crystal; space group; functional; theoretical smallest direct gap [eV]
ZrOI2; No. 71; HSE06 hybrid DFT; 2.01